Cl-covered Si(110), reaction SiCl2(g) + Cl* → SiCl3* (insertion in a surface bond) at a surface Si atom, 1.25 nm² cell by ωB97M-V//r2SCAN+rVV10 (remark: not checked against measurements; includes the strain of a crowded layer) -> adsorption energy before reaction (negative if bound) -0.38 eV, reaction energy (from the separated reactants to the product) -0.77 eV
hydroxylated (101) face of α-cristobalite (SiO₂) bearing 4.9 Q³ silanols per nm², etch step (*O)3SiF + CF2(g) → (*O)2SiF-CF2-*O (CF2 inserting into the Si-O back bond), periodic slab with a lateral area of 1.63 nm² by r2SCAN+rVV10 (remark: not checked against measurements) -> adsorption energy before reaction (negative if bound) -0.43 eV, reaction energy (from the separated reactants to the product) -0.83 eV